First-principles data

LDA run on Pb2TeS (Cm) finished: cell volume per atom = 28.9 Å^3/atom
LDA run on CrTa2C3 (No. 71), +2% biaxial strain in the (001) plane finished: average DOS within approximately ±0.2 eV of the Fermi level = 0.493 states/eV per atom, spin polarization near the Fermi level = 24.46 %, largest local spin magnetic moment μ_spin = 1.714 μ_B
LDA run on In2PAs (No. 115), at 4 GPa finished: lowest q = 0 optical phonon frequency ν_opt (minus sign if imaginary) = 48.05 cm⁻¹
PBE run on CuAgBr2 (No. 156) finished: length of lattice vector a = 4.173 Å, unit-cell edge length c = 7.154 Å, volumetric mass density = 5.097 g/cm3, average nearest-neighbor distance = 2.533 Å, minimum first-shell coordination distance d_min of Cu = 2.464 Å, maximum first-shell Cu–neighbour separation r_max = 2.523 Å
PBEsol run on ScGaO3 (C2/m), on the lattice of LuGaO3 (remark: doubtful) finished: reciprocal of the direction-averaged inverse hole effective mass = 1.399 mₑ
LAK run on SrMoO3 (Pm-3m), at 20 GPa finished: cell volume per atom = 11.9 Å^3/atom
PBEsol run on Ti6SeS5 (No. 187), +1.5% biaxial strain in the (0001) plane finished: average DOS within approximately ±0.4 eV of the Fermi level = 0.636 states/eV per atom, E(ε) − E(0) = 4.583 meV/atom, mean biaxial stress (tension positive) = 3.382 GPa
PBE run on Al3VO6 (No. 146), -2% biaxial strain in the (0001) plane finished: magnetization M = 0.20 μB/atom
PBE+U run on GdBGeO5 (P31) finished: length of lattice vector a = 6.907 Å, unit-cell edge length c = 6.793 Å
MACE-MPA-0 (machine-learned potential) run on Al3Ge2 (No. 127) finished: lowest q = 0 optical phonon frequency ν_opt (minus sign if imaginary) = 34.00 cm⁻¹
LDA run on WMoP2I2 (No. 187), at 1 GPa finished: average DOS within approximately ±0.2 eV of the Fermi level = 0.654 states/eV per atom
LDA run on CuSbPCl (No. 156) finished: reciprocal of the direction-averaged inverse hole effective mass = 0.609 mₑ
rigid-ion Morse (force field) run on Zn2MgO3 (No. 9), -4.5% uniaxial strain along [001] finished: E(ε) − E(0) = 5.958 meV/atom, uniaxial stress σ (positive in tension) = -2.474 GPa
revPBE run on vanadium mononitride (No. 194) finished: average DOS within approximately ±0.2 eV of the Fermi level = 0.462 states/eV per atom, average vF = 2.757 10⁵ m/s
PBE+D3(BJ) run on GaAuSeTe (No. 164) finished: average DOS within approximately ±0.2 eV of the Fermi level = 0.626 states/eV per atom
PET-MAD-S 1.6 (machine-learned potential) run on hexagonal diamond silicon finished: isotropic shear modulus μ (Hill approximation) = 55.51 GPa, E_Hill = 137.4 GPa, structural energy difference relative to the R-3 form = -207.4 meV/atom [experiment: Si (Fd-3m): Young's modulus = 179 GPa; Si (diamond cubic, Fd-3m): shear modulus = 63.7 GPa (300 K, square root of c44(c11-c12)/2 from single-crystal constants)]